| formula | system | theory | remark | result |
|---|---|---|---|---|
| N_O near the a-SiO$_2$/a-InGaZnO$_4$ interface | interface 1, depth 2.5 Å into a-InGaZnO$_4$, CN(Ga) = 1, CN(In) = 1, CN(Zn) = 1 | r2SCAN | one site in one model; a metastable level in HSE06; the glass itself may hold the carrier; includes a wider rearrangement of the stack; not converged with the cell's size; the same calculation in HSE06 missed its lab check | +2/+1 trap level above the valence band edge of amorphous InGaZnO$_4$ 1.46 eV; +1/0 trap level above the valence band edge of amorphous InGaZnO$_4$ 0.44 eV |
| Ti on Ga's site near the interface of amorphous Al2O3 on amorphous InGaZnO4 | 0.5 Å into the amorphous InGaZnO4 from interface 2, at a site bonded to 5 O | HISS | one site in one model; one charge is only metastable; the glass itself may hold the carrier | +1/0 trap level above the valence band edge of amorphous InGaZnO$_4$ 3.66 eV |
| Ga_Hf near the a-HfO$_2$/a-InGaZnO$_4$ interface | 1.7 Å from interface 2 in a-HfO$_2$, coordinated by 6 O | TASK | one site in one model; a metastable level in HSE06; the same calculation in HSE06 missed its lab check | 0/-1 trap level above the valence band edge of amorphous InGaZnO$_4$ 0.72 eV |